Simulation summary

At the DFT-r2SCAN level, YAgTe₂ (Pnma, orthorhombic) shows a magnetic moment of 0.0 μ_B/atom.